formula; symmetry; case; method; remark; result
monoclinic ordered Hf₀.₅Zr₀.₅STe; Cm, #8; nanosheet, N = 2 layers; rVV10; -; density of electronic states g(E) within roughly 0.2 eV on either side of the Fermi level 0.142 states/eV per atom
rhombohedral CrZrCN (11-20) surface; R3m, #160; thickness t = 6.3 Å; GGA-PBEsol; not the ground state; "density of electronic states g(E) within roughly 0.2 eV on either side of the Fermi level 0.593 states/eV per atom; degree of spin polarisation around E_F -5.75 %; max. atomic spin moment m_s 1.118 μ_B"
Nb3V; Fm-3m; (110) surface, 4.5 Å film; r²SCAN; -; density of electronic states g(E) within roughly 0.2 eV on either side of the Fermi level 1.394 states/eV per atom
Al; -; (0001) thin film, thickness t ≈ 14 Å; r²SCAN; doubtful; density of electronic states g(E) within roughly 0.2 eV on either side of the Fermi level 0.400 states/eV per atom
monoclinic Y₄Co₄Ga (010) surface; C2/m, #12; thickness t = 8.0 Å; r²SCAN; -; density of electronic states g(E) within roughly 0.2 eV on either side of the Fermi level 0.693 states/eV per atom
Hf5NbFe4; P4/mmm; (101) surface, 12.2 Å film; r²SCAN; doubtful; density of electronic states g(E) within roughly 0.2 eV on either side of the Fermi level 0.643 states/eV per atom
rhombohedral LaIr₂PdAl₄ (10-10) surface; R-3m, #166; thickness t = 3.7 Å; HISS; doubtful; density of electronic states g(E) within roughly 0.2 eV on either side of the Fermi level 0.426 states/eV per atom
hexagonal TmH₃ (10-11) surface; P6₃/mmc, #194; thickness t = 8.3 Å; GGA-PBEsol; -; "density of electronic states g(E) within roughly 0.2 eV on either side of the Fermi level 1.819 states/eV per atom; degree of spin polarisation around E_F -93.32 %; max. atomic spin moment m_s 1.555 μ_B"
hexagonal Au₂Sn₃ (0001) surface; P6₃/mmc, #194; thickness t = 13.1 Å; HSE; doubtful; density of electronic states g(E) within roughly 0.2 eV on either side of the Fermi level 0.474 states/eV per atom
tetragonal TaCo₂Al₅ (100) surface; I4/mmm, #139; thickness t = 3.9 Å; r²SCAN; -; "density of electronic states g(E) within roughly 0.2 eV on either side of the Fermi level 0.592 states/eV per atom; degree of spin polarisation around E_F -21.31 %; max. atomic spin moment m_s 1.347 μ_B"
tetragonal LaPd₂GeSb (110) surface; P4/nmm, #129; thickness t = 4.5 Å; GGA-PBEsol; -; density of electronic states g(E) within roughly 0.2 eV on either side of the Fermi level 0.705 states/eV per atom
tetragonal MgLa₂Al (110) surface; P4/mmm, #123; thickness t = 8.0 Å; TASK; doubtful: the cells may differ in a second way, such as a distortion that only some of them made, so their differences needn't come from the stated change; density of electronic states g(E) within roughly 0.2 eV on either side of the Fermi level 0.705 states/eV per atom
MgRuO4; P2/c; (001) surface, 10.1 Å film; BEEF-vdW; -; density of electronic states g(E) within roughly 0.2 eV on either side of the Fermi level 0.676 states/eV per atom
tetragonal V₅Cr₃ (110) surface; P4/mmm, #123; thickness t = 10.2 Å; r2SCAN+rVV10; -; density of electronic states g(E) within roughly 0.2 eV on either side of the Fermi level 1.002 states/eV per atom
tetragonal BaAuAl₂Ge; I4mm, #107; -; GGA-PBEsol; -; "density of electronic states g(E) within roughly 0.2 eV on either side of the Fermi level 0.304 states/eV per atom; G_VRH 40.43 GPa; E_Hill 102.0 GPa; second-order elastic constant C11 110.6 GPa; second-order elastic constant C12 51.92 GPa; second-order elastic constant C13 51.57 GPa"
rhombohedral Ti₂Ni₃Cu₃ (10-10) surface; R32, #155; thickness t = 9.8 Å; GGA-PBEsol; -; density of electronic states g(E) within roughly 0.2 eV on either side of the Fermi level 0.683 states/eV per atom
tetragonal NbNiGe; I4/mmm, #139; -; r2SCAN-L; -; density of electronic states g(E) within roughly 0.2 eV on either side of the Fermi level 0.721 states/eV per atom
trigonal FeCo₃Ni₂ (11-20) surface; P3m1, #156; thickness t = 4.9 Å; HSE; -; "density of electronic states g(E) within roughly 0.2 eV on either side of the Fermi level 0.200 states/eV per atom; degree of spin polarisation around E_F 5.25 %; max. atomic spin moment m_s 3.353 μ_B"
monoclinic Hf₅In₂ (100) surface; C2/m, #12; thickness t = 6.3 Å; HSE12s; -; density of electronic states g(E) within roughly 0.2 eV on either side of the Fermi level 0.756 states/eV per atom
tetragonal YGeS; I4/mmm, #139; -; HSE; -; density of electronic states g(E) within roughly 0.2 eV on either side of the Fermi level 0.282 states/eV per atom
orthorhombic TaCo₂B₄; Immm, #71; -; r2SCAN+rVV10; -; density of electronic states g(E) within roughly 0.2 eV on either side of the Fermi level 0.257 states/eV per atom
hexagonal Ti₄InSbN₂ (11-20) surface; P-6m2, #187; thickness t = 4.7 Å; GGA-PBEsol; -; density of electronic states g(E) within roughly 0.2 eV on either side of the Fermi level 0.603 states/eV per atom
rhombohedral NiCu₈Ga₆ (10-11) surface; R-3, #148; thickness t = 11.0 Å; GGA-PBEsol; -; density of electronic states g(E) within roughly 0.2 eV on either side of the Fermi level 0.346 states/eV per atom
NiSnBi; -; (11-20) thin film, ~8 Å thick, indexed on the ordered crystal's axes, outermost Sn replaced by Sb; optPBE-vdW; doubtful; density of electronic states g(E) within roughly 0.2 eV on either side of the Fermi level 0.448 states/eV per atom
orthorhombic TaW₅Mo (100) surface; Fmm2, #42; thickness t = 7.9 Å; GGA-PBEsol; -; density of electronic states g(E) within roughly 0.2 eV on either side of the Fermi level 0.882 states/eV per atom
cubic MgHfNiZn (110) surface; F-43m, #216; thickness t = 6.7 Å; r²SCAN; -; density of electronic states g(E) within roughly 0.2 eV on either side of the Fermi level 0.722 states/eV per atom
tetragonal Nb₄N₅ (110) surface; I4/m, #87; thickness t = 9.7 Å; GGA-PBEsol; -; density of electronic states g(E) within roughly 0.2 eV on either side of the Fermi level 0.235 states/eV per atom
IrGa₂O₆; -; (010) thin film, around 10 Å in thickness, indices relative to the ordered structure's axes; HSE; -; density of electronic states g(E) within roughly 0.2 eV on either side of the Fermi level 0.246 states/eV per atom
ScV4Ru5; P4/mmm; (101) surface, 11.8 Å film; r²SCAN; -; density of electronic states g(E) within roughly 0.2 eV on either side of the Fermi level 0.857 states/eV per atom
rhombohedral Ba₂Pt₂Al; R-3m, #166; -; r2SCAN+D3(BJ); -; density of electronic states g(E) within roughly 0.2 eV on either side of the Fermi level 0.685 states/eV per atom
Ag2H2F5; Immm; (010) surface, 4.8 Å film; GGA-PBEsol; -; density of electronic states g(E) within roughly 0.2 eV on either side of the Fermi level 0.609 states/eV per atom
SrCd2; Imma; (110) surface, 8.5 Å film; GGA-PBEsol; -; density of electronic states g(E) within roughly 0.2 eV on either side of the Fermi level 0.738 states/eV per atom